NaCaAt3 (#194)
functional: GGA-PBEsol
remark: without LO-TO splitting
maximum zone-center phonon frequency (no LO-TO splitting): 232 cm^-1

MgCd3Se3Te (#156)
functional: MACE-MPA-0 (machine-learned potential)
remark: without LO-TO splitting
maximum zone-center phonon frequency (no LO-TO splitting): 268 cm^-1

Ti6O (P-31m), -2% biaxial strain in the (11-20) plane
functional: GGA-PBEsol
remark: without LO-TO splitting
maximum zone-center phonon frequency (no LO-TO splitting): 545 cm^-1

Mg2SeTe (R3m), -2.4% biaxial strain in the (0001) plane
functional: PET-OMat-S (machine-learned potential)
remark: without LO-TO splitting
maximum zone-center phonon frequency (no LO-TO splitting): 296 cm^-1